Calculated properties

Task: estimate the r²SCAN result for the (101) surface of LaAl4 (I4/mmm) (ending in half a plane of La over Al).
Answer: outward shift δz of outer La atoms with respect to mid-slab -0.40 angstrom